Simulation summary

| crystal | symmetry | system | measured | functional | remark | defect formation energy [eV] |
|---|---|---|---|---|---|---|
| HfZrGe2O8 | No. 82 | neutral Ge monovacancy (site 2 of 2), 24-site supercell, all Δμ = 0 relative to the elemental phases | - | PET-OMat-S (machine-learned potential) | - | 10.46 |
| Ag | No. 225 | neutral interstitial Ag, 27-site supercell, all Δμ = 0 relative to the elemental phases | - | EAM (force field) | - | 4.32 |
| CaMnSi | No. 129 | neutral Si-on-Mn antisite defect, 24-site supercell, all Δμ = 0 relative to the elemental phases | - | PET-OMat-S (machine-learned potential) | doubtful: it relaxed to a cell whose proportions differ from the given one's by over 8% | 0.58 |
| CaMgSi | Pnma | neutral Mg-on-Si antisite, 24-atom cell, from the pure elements | - | DFT-PBEsol | - | 2.22 |
| Ba2HfZrO6 | P4/mmm | neutral Li interstitial, 30-atom cell, from the pure elements | - | DFT-PBEsol | - | 1.69 |
| HfSeTe | - | neutral Te-on-Se antisite in a sheet, under +4.8% of biaxial strain in its plane, 36-atom cell, from the pure elements | - | DFT-PBE | - | 0.66 |
| CuInAl4S8 | R3m | neutral Cu-on-S antisite (next to 2 Al, 1 Cu and 1 In), 28-atom cell, from the pure elements | - | DFT-PBE | - | 3.16 |
| LuAl3O6 | R3 | neutral Al vacancy (site 1 of 3), 40-atom cell, from the pure elements | - | DFT (r2SCAN) | - | 11.60 |
| La4BiSb3 | No. 221 | neutral La monovacancy (next to 6 Sb), 32-site supercell, all Δμ = 0 relative to the elemental phases | - | PET-MAD-S 1.6 (machine-learned potential) | - | 5.41 |
| diamond cubic Si | - | neutral Si vacancy, 32-site supercell, all Δμ = 0 relative to the elemental phases | Si (Fd-3m): vacancy formation energy = 3.6 eV (EPR) | DFT-PBEsol | - | 3.71 |
| α-Sn | - | neutral Cu interstitial, 32-site supercell, all Δμ = 0 relative to the elemental phases | - | DFT (r2SCAN) | doubtful | 1.50 |
| Cd3SSe2 | No. 8 | neutral Se monovacancy (site 3 of 4), 36-site supercell, all Δμ = 0 relative to the elemental phases | - | DFT-PBEsol | - | 2.47 |
| GeSi11 | No. 156 | neutral Ge monovacancy, supercell of 48 atoms, under silicon-rich conditions | - | PET-OMat-S (machine-learned potential) | - | 3.48 |
| Mg3CdS4 | No. 221 | neutral Li interstitial, 32-site supercell, all Δμ = 0 relative to the elemental phases | - | PET-OMat-S+D3(BJ) (machine-learned potential) | - | 0.28 |
| Cr3AlO4Cl4 | - | neutral O monovacancy (next to 4 Cr) in a sheet, 24-site supercell, all Δμ = 0 relative to the elemental phases | - | DFT-PBEsol | - | 4.74 |
| fcc Ru | - | neutral C interstitial, 27-site supercell, all Δμ = 0 relative to the elemental phases | - | AM05 | doubtful: it includes the strain energy of another functional's geometry | 0.47 |
| NbV3O8 | No. 65 | neutral interstitial O, 24-site supercell, all Δμ = 0 relative to the elemental phases | - | r²SCAN+rVV10 | doubtful: it includes the strain energy of another functional's geometry | 0.69 |
| Mg4SnSiO8 | F-43m | neutral H interstitial, 28-atom cell, from the pure elements | - | MACE-MPA-0+D3(BJ) (machine-learned potential) | - | 0.58 |
| CoNiSi4 | No. 166 | neutral Si monovacancy (10-fold site), 24-site supercell, all Δμ = 0 relative to the elemental phases | - | DFT (LDA) | doubtful: it includes the strain energy of another functional's geometry | 2.50 |
| MgZnO2 | P4/mmm | neutral O vacancy (next to 2 Mg and 4 Zn), 32-atom cell, from the pure elements | - | MACE-MPA-0 (machine-learned potential) | - | 5.27 |
| Na2GaAlO4 | No. 12 | neutral O monovacancy (next to 2 Al and 1 Ga), 32-site supercell, all Δμ = 0 relative to the elemental phases | - | SevenNet-l3i5 (machine-learned potential) | - | 6.09 |
| Cs2ClI | No. 166 | neutral interstitial Cl, 28-site supercell, all Δμ = 0 relative to the elemental phases | - | DFT (r2SCAN) | doubtful: it includes the strain energy of another functional's geometry | 0.78 |
| Ge2STe | No. 8 | neutral Te-on-S antisite defect (site 1 of 2), 32-site supercell, all Δμ = 0 relative to the elemental phases | - | PET-OMAD-S (machine-learned potential) | - | 0.45 |
| Li3BS3 | No. 62 | neutral S monovacancy (site 2 of 2), 28-site supercell, all Δμ = 0 relative to the elemental phases | - | r²SCAN+D3(BJ) | doubtful: it includes the strain energy of another functional's geometry | 4.38 |